Calculated properties

At the RPBE level, the (10-14) surface of C2 Mo1 Ti1 (R-3m, rhombohedral) shows an adsorption energy of H by RPBE of 0.07 eV, an adsorption energy of N by RPBE of -0.11 eV and an adsorption energy of H less that of N by RPBE of 0.18 eV.

According to RPBE, the (2 1 1) surface of Nd3 Se4 (I-43d, cubic) has an adsorption energy of H by RPBE of -0.40 eV.

At the RPBE level, the (10-14) surface of Sc2SbTe (R-3m) (slab: large) shows an adsorption energy of H by RPBE of 0.287 eV, an adsorption energy of CO by RPBE of -0.67 eV and an adsorption energy of H less that of CO by RPBE of 0.95 eV.

At the RPBE level, the (201) surface of Sc3TiN4 (Cmmm) shows an adsorption energy of H by RPBE of 0.31 eV, an adsorption energy of N by RPBE of 1.34 eV and an adsorption energy of H less that of N by RPBE of -1.032 eV.

According to RPBE, the (1 1 2) surface of Be3 Ru1 (I4/mmm, tetragonal) has an adsorption energy of H by RPBE of -0.52 eV, an adsorption energy of OH by RPBE of -0.98 eV and an adsorption energy of H less that of OH by RPBE of 0.46 eV.

At the RPBE level, the (2 0 -1) surface of Cu2 Te3 Y1 (C2/m, monoclinic) (remark: relaxed again to a volume 10% larger than its try's) shows an adsorption energy of H by RPBE of 0.35 eV, an adsorption energy of OH by RPBE of -0.14 eV and an adsorption energy of H less that of OH by RPBE of 0.49 eV.

At the RPBE level, the (0 0 1) surface of Fe2 Si2 Zr1 (I4/mmm, tetragonal) (remark: relaxed again to a c axis 11% shorter than its try's) shows an adsorption energy of H by RPBE of -0.15 eV, an adsorption energy of N by RPBE of -0.78 eV and an adsorption energy of H less that of N by RPBE of 0.625 eV.

At the RPBE level, Ag1 Ga1 Zn1 (F-43m, cubic) (remark: relaxed again to a volume 10% larger than its try's) shows an adsorption energy of H by RPBE of 0.36 eV.

At the RPBE level, MgCu2 (Fd-3m) shows an adsorption energy of H by RPBE of -0.28 eV.

According to RPBE, the (0 0 1) surface of Nb1 Ni9 Sc2 (P4/mmm, tetragonal) has an adsorption energy of H by RPBE of -0.817 eV, an adsorption energy of CO by RPBE of -2.09 eV and an adsorption energy of H less that of CO by RPBE of 1.27 eV.

At the RPBE level, the (0001) surface of Zr10Ir3Pt3 (P-62m) shows an adsorption energy of H by RPBE of -0.98 eV.

At the RPBE level, Hf5 N6 Y1 (C2/m, monoclinic) shows an adsorption energy of H by RPBE of -0.466 eV.

At the RPBE level, the (2 0 -1) surface of Rb1 Se8 V5 (C2/m, monoclinic) (slab: large) shows an adsorption energy of H by RPBE of 0.57 eV.

At the RPBE level, the (1 0 1) surface of Ga1 Gd1 Pd2 (Pnma, orthorhombic) shows an adsorption energy of H by RPBE of -0.40 eV, an adsorption energy of S by RPBE of -1.90 eV and an adsorption energy of H less that of S by RPBE of 1.51 eV.

At the RPBE level, the (0 1 0) surface of Au4 Ca2 Zn3 (Cmce, orthorhombic) shows an adsorption energy of H by RPBE of -0.08 eV.

At the RPBE level, Al1 Ru4 Sc3 (Pmmm, orthorhombic) shows an adsorption energy of H by RPBE of -0.87 eV, an adsorption energy of CO by RPBE of -2.35 eV and an adsorption energy of H less that of CO by RPBE of 1.48 eV.